Calculated properties

| Crystal | Case | Theory | Remark | Result |
|---|---|---|---|---|
| slab model of the tetragonal HfO$_{2}$ (001) surface (P42/nmc, free-standing, 4 cation layers) | indexed on a 3.6 × 3.6 × 5.2 Å cell, with 2 H2O taken up on each face per 25 Å² cell | HSE06 on r2SCAN+rVV10 geometries | the same calculation in r2SCAN+rVV10 missed its lab check; the film left that phase as it relaxed, and what it became depends on the search | total-energy change on adsorption per H$_{2}$O added to the pristine slab (negative if stabilizing) -1.192 eV |
| slab model of the tetragonal Hf$_{0.5}$Zr$_{0.5}$O$_{2}$ (001) surface (P42/nmc, free-standing, 6 cation layers) | indexed on a 3.6 × 3.6 × 5.2 Å cell, Hf and Zr in alternate planes, with 1 H2O taken up on each face per 26 Å² cell | PBEsol on r2SCAN+rVV10 geometries | the same calculation in r2SCAN+rVV10 missed its lab check; the film left that phase as it relaxed, and what it became depends on the search | total-energy change on adsorption per H$_{2}$O added to the pristine slab (negative if stabilizing) -1.980 eV |
| isolated slab with 6 metal-atom layers built from bulk ferroelectric Pca21 ZrO$_{2}$ in the (001) orientation | polar axis c, with 2 NH3 taken up on each face per 27 Å² cell, faces named by its polarization as cut | r2SCAN on r2SCAN+rVV10 geometries | not checked against measurements; the film left that phase as it relaxed, and what it became depends on the search; rough, as the bare film leaves this phase | total-energy change on adsorption per NH$_{3}$ added to the pristine slab (negative if stabilizing) -0.810 eV |
| a free-standing (0001) film of 4 cation layers cut from wurtzite (P63mc) AlN | 2×2 cell, with 3 × (OH⁻ added on the positive face and H⁺ added on the negative face) per 33 Å² cell | LDA on r2SCAN+rVV10 geometries | not checked against measurements; rough, as the bare film leaves this phase | total-energy change per pair of compensating surface charges, relative to the bare film, with H$_{2}$O consumed (negative if favored) -3.460 eV |